Within DFT-HSE06, Mg2 O3 Zn1 (I4/mmm, #139) is found to have a computed bandgap energy of 4.33 eV.